Compound & Symmetry & Case & Functional & Remark & Substitution energy [eV] \\
\hline
α-Si3N4 & P31c & S substituting for N (site 3 of 4), 1 in 16 & WC & doubtful: it includes the strain energy of another functional's geometry & 5.0 \\
SnCdS3 & R32 & bismuth substituting for tin (Bi_Sn), 1 in 6 & MACE-MPA-0 (machine-learned potential) & - & 0.5 \\
aluminum(III) oxide & R3m & lead substituting for aluminum (Pb_Al) (6-fold site), 1 in 14 & WC & doubtful: it includes the strain energy of another functional's geometry & 6.4 \\
alpha-cristobalite GeO2 & P41212 & Al substituting for Ge, 1 in 8 & PBE & doubtful & -1.2 \\
zirconium sulfocarbide MAX phase & - & phosphorus substituting for carbon (P_C), 1 in 8 & r2SCAN & - & 0.3 \\
InGaO3 & R3c & Si substituting for Ga, 1 in 8 & PET-OMat-S (machine-learned potential) & - & -1.2 \\
ordered ScGa0.5Al0.5O3 & R3 & zirconium substituting for scandium (Zr_Sc) (site 2 of 2), 1 in 8 & SevenNet-l3i5 (machine-learned potential) & - & 1.3 \\
InCu3O2 & R-3m & F substituting for O, 1 in 8 & PBEsol & - & -0.4 \\
Mo3WTa3 & R3m & scandium substituting for tantalum (Sc_Ta) (site 3 of 3), under -2.25% of biaxial strain in the (0001) plane, 1 in 12 & PET-OMAD-S (machine-learned potential) & - & 0.7 \\
w-BN & P63mc & P substituting for N, 1 in 18 & PET-OMat-S+D3(BJ) (machine-learned potential) & - & 6.4 \\
Sn3S2Se4 & - & gallium substituting for tin (Ga_Sn) (next to 3 S and 3 Se) in a sheet, 1 in 9 & PBE & - & 0.7 \\
NiCoSi4 & P4/mmm & silver substituting for nickel (Ag_Ni), 1 in 4 & PBE & - & 3.3 \\
HfMgSi2O7 & C2 & gallium substituting for silicon (Ga_Si), 1 in 6 & PBEsol & doubtful: it includes the strain energy of another functional's geometry & 5.2 \\
GaAlO3 & Cm & Cl substituting for O (next to 1 Al and 2 Ga), 1 in 18 & MACE-MPA-0 (machine-learned potential) & - & 4.2 \\
CaMgZn4As4 & P2/m & Na substituting for Ca, 1 in 4 & PBE & doubtful: it includes the strain energy of another functional's geometry & 1.6 \\
Fe2Li2CS & P4mm & nitrogen substituting for carbon (N_C), 1 in 4 & PBE & doubtful: it includes the strain energy of another functional's geometry & -0.6 \\
FeB-type hafnium monosilicide & - & tantalum substituting for hafnium (Ta_Hf), 1 in 16 & r2SCAN & - & 0.8 \\
ordered NiGe0.25Si0.75 & R3 & aluminum substituting for germanium (Al_Ge), 1 in 4 & PBEsol & - & -1.3 \\
GaIn2PAs2 & P3m1 & silicon substituting for indium (Si_In) (next to 3 As and 1 P), 1 in 8 & PET-OMat-S (machine-learned potential) & - & 0.4 \\
InGaN2 & P-4m2 & Si substituting for Ga, under -2% of biaxial strain in the (001) plane, 1 in 8 & PET-OMat-S (machine-learned potential) & - & -1.3 \\
gallium(III) antimonide & I-4m2 & tellurium substituting for antimony (Te_Sb), under +3% of biaxial strain in the (001) plane, 1 in 16 & PBEsol & doubtful & 0.2 \\
rock-salt zirconium(IV) carbide & - & yttrium substituting for zirconium (Y_Zr), 1 in 16 & LDA & doubtful: it includes the strain energy of another functional's geometry & 1.8 \\
Ta3NbO10 & Amm2 & As substituting for O (site 3 of 6), 1 in 20 & LDA & doubtful: it includes the strain energy of another functional's geometry & 6.3 \\
CuAl2 & P2/m & indium substituting for aluminum (In_Al) (next to 8 Al and 4 Cu), 1 in 24 & PBEsol & - & 0.9 \\